DFT results

According to DFT-r2SCAN, HoCr₂Si₂ [I4/mmm] has an rms vibrational amplitude of holmium along a single axis at T = 0 K of 0.032 Å, an rms vibrational amplitude of chromium along a single axis at T = 0 K of 0.042 Å and an rms vibrational amplitude of silicon along a single axis at T = 0 K of 0.047 Å.
At the DFT-r2SCAN level, La(SH)₃ [P6₃/m] shows an rms vibrational amplitude of lanthanum along a single axis at T = 0 K of 0.039 Å, an rms vibrational amplitude of hydrogen along a single axis at T = 0 K of 0.178 Å and an rms vibrational amplitude of sulfur along a single axis at T = 0 K of 0.059 Å.